Compound; Space group; Case; Method; Remark; Result
tetragonal Zr4TaC4; #87; -; DFT (PBEsol); -; lowest zone-centre optic mode frequency (negative when imaginary) 140.5 cm^-1
Cd2ZnS2Te; P3m1; -; Stillinger-Weber (force field); without LO-TO splitting; highest optical phonon frequency at Γ 408 cm^-1
tetragonal Mg2HfO4; #141; V_O (q = 0) center, 28-atom host supercell, chemical potentials taken from the elemental phases; MS-B86bl; -; formation enthalpy 6.40 eV
trigonal MgLaAu2Zn2; #164; (11-20) surface, film thickness 6.7 Å; DFT (r2SCAN); -; electronic density of states near the Fermi level (within about 0.2 eV) 0.622 states/eV per atom
tetragonal Zr2PtNi3Si4; #115; V_Ni (q = 0) center (4-fold site), 40-atom host supercell, chemical potentials taken from the elemental phases; MACE-MPA-0 (machine-learned potential); -; formation enthalpy 1.61 eV
trigonal BaGaSnH; #156; As_Sn center, on 1 of 9 sublattice sites; DFT (r2SCAN); -; "cell parameter a 4.560 Å; unit-cell edge length c 5.326 Å; ⟨d⟩ from the doped site to its 3 NNs 2.641 Å; change in cell volume per atom -1.083 %"
rhombohedral Hg2Zn3Se2Te3; #160; -; DFT (PBEsol); -; bulk elastic modulus 51 GPa
triclinic Ba2V2O7; #2; Mo_V center (5-fold site), on 1 of 8 sublattice sites; TM; -; "net magnetic moment of the simulation cell (spin only) 1 μ_B; maximum site-projected spin moment 0.685 μ_B"
TiF; -; Br_F center in a sheet, on 1 of 18 sublattice sites; DFT (PBEsol); -; E_vac − EF 4.07 eV
tetragonal Ga2Al3N4P; #119; C_N center (next to 4 Al), on 1 of 20 sublattice sites; SevenNet-l3i5 (machine-learned potential); -; ΔE_sub 2.89 eV
HfTiNi2; P21/m; (010) surface, 7.9 Å film; HISS; -; calculated bandgap energy 0.00 eV
cubic Mn4InCo7Si4; #227; dopants on mutually distant sites; r2SCAN+rVV10; -; "electronic density of states near the Fermi level (within about 0.4 eV) 0.287 states/eV per atom; spin polarization near the Fermi level 38.43 %; net magnetic moment of the simulation cell (spin only) 42.86 μ_B; maximum site-projected spin moment 3.403 μ_B"